First-principles data

We ran one-shot HSE06 on r2SCAN+rVV10 orbitals and geometries on a Wulff-shaped particle of rock salt (Fm-3m) ZnO (with water at a chemical potential of -1.5 eV from a free molecule's energy at 0 K, from bulk and surface energies alone) (remark: the same calculation in r2SCAN+rVV10 missed its lab check; rough under about 2 nm) and found that its equivalent sphere diameter below which it is more stable than the wurtzite (P63mc) phase (at that phase's density) is 1.7 nm.